DFT results

Hf2TaNbGe2 (space group Immm), applied [001]–[010] shear of +3% / r²SCAN / lowest zone-center optical phonon frequency (negative if imaginary): 91.87 cm-1
Mg2Si2PSbAs2 (space group C2), +1.5% biaxial strain in the (001) plane / GGA-PBEsol / lowest zone-center optical phonon frequency (negative if imaginary): 68.64 cm-1
ZnPdNiIn (space group F-43m) / HSE / lowest zone-center optical phonon frequency (negative if imaginary): 120.4 cm-1
KMg2Cd2As3 (space group R-3m) / GGA-PBEsol / lowest zone-center optical phonon frequency (negative if imaginary): 43.96 cm-1 / directionally averaged lattice thermal conductivity κ_L at room temperature: 1.686 W/(m·K) / lattice thermal conductivity perpendicular to the c axis at room temperature: 2.106 W/(m·K) / c-axis κ_lat at room temperature: 0.846 W/(m·K) / isotropic average of the lattice thermal conductivity tensor at room temperature in the absence of isotopic disorder: 1.696 W/(m·K)
TiRhCo4 (space group F-43m) / r²SCAN (remark: doubtful) / lowest zone-center optical phonon frequency (negative if imaginary): 114.8 cm-1
V2In3 (space group C2/m) / SevenNet-l3i5 (machine-learned potential) (remark: doubtful: it relaxed to a cell whose proportions differ from the given one's by over 8%) / lowest zone-center optical phonon frequency (negative if imaginary): 51.92 cm-1
Ca6Se3O2 (space group C2/m) / DFT-LDA / lowest zone-center optical phonon frequency (negative if imaginary): 86.41 cm-1
Ge4SnSe3Te2 (space group R3m) / GGA-PBEsol / lowest zone-center optical phonon frequency (negative if imaginary): 41.34 cm-1